Task: estimate the r2SCAN result for Ge2P2S (Cmc21).
Answer: net magnetic moment μ 0.00 μ_B/atom

Q: What does r2SCAN+rVV10 give for ZnRb4O3 (P-1)?
A: The net magnetic moment μ is 0.00 μ_B/atom.

Task: estimate the PBEsol result for CuLiP (I4/mmm).
Answer: net magnetic moment μ 0.00 μ_B/atom

Task: estimate the r2SCAN+rVV10 result for BeKAs (P63/mmc).
Answer: net magnetic moment μ 0.00 μ_B/atom

Q: What does r2SCAN+rVV10 give for lithium tetrachlorogallate (I-4)?
A: The net magnetic moment μ is 0.00 μ_B/atom.

Task: estimate the r2SCAN+rVV10 result for Pt2NaS3 (R-3m).
Answer: net magnetic moment μ 0.00 μ_B/atom

Task: estimate the r2SCAN+rVV10 result for ScZrTe4Br (Pmm2).
Answer: net magnetic moment μ 0.00 μ_B/atom

Task: estimate the PBEsol result for NbZrC2 (P63/mmc).
Answer: net magnetic moment μ 0.00 μ_B/atom

Task: estimate the r2SCAN result for Sn2Re6Se11 (R-3c).
Answer: net magnetic moment μ 0.00 μ_B/atom

Q: What does r2SCAN give for SnTlTeBr (Pmm2)?
A: The net magnetic moment μ is 0.00 μ_B/atom.

Task: estimate the r2SCAN result for AuLiNa2Se2 (Ibam).
Answer: net magnetic moment μ 0.00 μ_B/atom

Task: estimate the r2SCAN+rVV10 result for NaCuO2 (C2/m).
Answer: net magnetic moment μ 0.00 μ_B/atom

Task: estimate the r2SCAN+rVV10 result for BaPoO3 (R3c).
Answer: net magnetic moment μ 0.00 μ_B/atom

Q: What does r2SCAN give for SrRh2Pb (Fm-3m)?
A: The net magnetic moment μ is 0.00 μ_B/atom.

Task: estimate the r2SCAN+rVV10 result for SrSnN2 (R-3m).
Answer: net magnetic moment μ 0.00 μ_B/atom

Task: estimate the HSE06 result for elpasolite YNaRb2F6 (Fm-3m).
Answer: net magnetic moment μ 0.00 μ_B/atom

Q: What does r2SCAN give for Rb2PtC2 (P-3m1)?
A: The net magnetic moment μ is 0.00 μ_B/atom.

Task: estimate the rev-vdW-DF2 result for IrBr2F2 (Cmmm).
Answer: net magnetic moment μ 0.00 μ_B/atom

Task: estimate the PBE result for AlIn2AsTe3 (Pm).
Answer: net magnetic moment μ 0.00 μ_B/atom

Task: estimate the PBEsol result for TlLa3N (Pm-3m).
Answer: net magnetic moment μ 0.00 μ_B/atom

Q: What does r2SCAN give for CrB-type zirconium monosilicide?
A: The net magnetic moment μ is 0.00 μ_B/atom.

Task: estimate the r2SCAN result for Al2PdMg6 (P-62m).
Answer: net magnetic moment μ 0.00 μ_B/atom

Task: estimate the r2SCAN result for ThC3 (R-3m).
Answer: net magnetic moment μ 0.00 μ_B/atom

Q: What does PBE give for Fe4YLaB4 (P4/mmm)?
A: The net magnetic moment μ is 0.00 μ_B/atom.

Task: estimate the r2SCAN+rVV10 result for InLiGeTe4 (Pc).
Answer: net magnetic moment μ 0.00 μ_B/atom

Task: estimate the r2SCAN+rVV10 result for Sc2OCl2 (R-3m) (remark: the magnetic order is undecided).
Answer: net magnetic moment μ 0.17 μ_B/atom

Q: What does r2SCAN give for RhTaP2 (P63/mmc)?
A: The net magnetic moment μ is 0.00 μ_B/atom.

Task: estimate the HSE06 result for trigonal lithium niobate.
Answer: net magnetic moment μ 0.00 μ_B/atom

Task: estimate the r2SCAN+rVV10 result for NH4In2I3 (Cmm2).
Answer: net magnetic moment μ 0.00 μ_B/atom

Task: estimate the r2SCAN+rVV10 result for Cs3KAu4 (Im-3m).
Answer: net magnetic moment μ 0.00 μ_B/atom

Task: estimate the r2SCAN result for Nb2MgCa3O9 (P3c1).
Answer: net magnetic moment μ 0.00 μ_B/atom

Q: What does r2SCAN give for Na2LiTl2 (I4/mmm)?
A: The net magnetic moment μ is 0.00 μ_B/atom.